Simulation summary

With one-shot HSE06 on r2SCAN+rVV10 orbitals and geometries, we obtain for a free-standing (011) slab of polar orthorhombic (Pca21) ZrO2 with 8 cation layers (bulk polarization along c, 1×2 supercell, F⁻ bound to the positive termination and F in place of O on the negative one, 1 of each per 76 Å² cell) (remark: not checked against measurements; it may have no barrier to the lower form; only metastable; the k-mesh can miss a band edge) an EA (bulk band edge, positive polar face) of 2.75 eV and an electron affinity χ of the negatively poled surface, referenced to the bulk conduction band minimum of 2.56 eV. Calculations on a free-standing (010) slab of polar orthorhombic (Pca21) Hf0.5Zr0.5O2 with 6 cation layers (pristine surfaces, applied biaxial strain +1.5%, c-axis polarization, Hf and Zr occupying alternate cation planes) with r2SCAN+rVV10 (remark: not checked against measurements; it may have no barrier to the lower form; only metastable; the k-mesh can miss a band edge) yield an electron affinity from the bulk CBM, averaged over both surfaces of 3.34 eV.